Within r2SCAN+rVV10, a neutral missing Co atom (V_Co) in Fe6CoSi (space group P4/mmm) (supercell of 32 atoms) is found to have a N(E) within ~0.4 eV of EF of 0.536 states/eV per atom, a spin polarization P close to the Fermi level of -35.26 %, a total spin magnetic moment of the cell of 66.28 μ_B and a maximum atom-resolved spin moment of 2.767 μ_B.
Within PBEsol, a Ga-on-Al substitution (Ga_Al) (site 2 of 2) in MnFeAl2 (space group I-4m2) (1 in every 18 substituted) is found to have a N(E) within ~0.4 eV of EF of 0.752 states/eV per atom, a spin polarization P close to the Fermi level of -35.08 %, a total spin magnetic moment of the cell of 40.81 μ_B and a maximum atom-resolved spin moment of 2.515 μ_B.
A substitutional Cu dopant (Cu_Cr) (12-fold site) in A15 Cr (1 in every 32 substituted) was studied in AM05, where its N(E) within ~0.4 eV of EF equals 0.889 states/eV per atom.
Cl substituting for O (5-fold site) in Ba2YZrO6 (space group C2/m) (1 in 18) was studied in HSE06, where its N(E) within ~0.4 eV of EF equals 0.564 states/eV per atom.
Within r2SCAN, neutral La on the Ag site (La_Ag) in La2AgGa2 (space group C2/m) (supercell of 30 atoms) is found to have a N(E) within ~0.4 eV of EF of 0.760 states/eV per atom.
Within PBEsol, ordered Hf0.6Ti0.4C (space group Immm) is found to have a N(E) within ~0.4 eV of EF of 0.157 states/eV per atom.
Within PBEsol, a Cu-on-Al substitution (Cu_Al) (site 3 of 3) in h-TiAl2 (1 in every 24 substituted) is found to have a N(E) within ~0.4 eV of EF of 0.515 states/eV per atom.
A neutral missing S atom (V_S) (site 1 of 2) in CaLa5S8 (space group I-4) (supercell of 28 atoms) was studied in r2SCAN, where its N(E) within ~0.4 eV of EF equals 0.529 states/eV per atom.
Ti4AuSiN2 (space group P-6m2) was studied in LDA, where its N(E) within ~0.4 eV of EF equals 0.527 states/eV per atom.
Within PBEsol, Ni2Ge (space group P63/mmc) is found to have a N(E) within ~0.4 eV of EF of 0.567 states/eV per atom.
Within r2SCAN, a neutral missing Pt atom (V_Pt) (next to 4 Mg and 8 Pt) in MgPt6Sn (space group P4/mmm) (supercell of 32 atoms) is found to have a N(E) within ~0.4 eV of EF of 0.608 states/eV per atom.
Within r2SCAN, neutral In on the Zn site (In_Zn) (site 3 of 3) in Zn12In (space group C2/m) (supercell of 26 atoms) is found to have a N(E) within ~0.4 eV of EF of 0.291 states/eV per atom.
A Cd-on-Ti substitution (Cd_Ti) in Ti2Ag (space group I4/mmm) (dopant: Cd, 10%) was studied in HSE06, where its N(E) within ~0.4 eV of EF equals 0.448 states/eV per atom.
Within AM05, an As-on-P substitution (As_P) (next to 3 Ir and 6 Mg) in MgIrP (space group P-62m) (dopant: As, 16.7%) is found to have a N(E) within ~0.4 eV of EF of 0.279 states/eV per atom.
Within PBEsol, LaAl2Si2 (space group Fmmm) is found to have a N(E) within ~0.4 eV of EF of 0.560 states/eV per atom.
Sc7BiTe2Se2 (space group P1) (closely spaced impurity pair) was studied in HSE06, where its N(E) within ~0.4 eV of EF equals 0.609 states/eV per atom.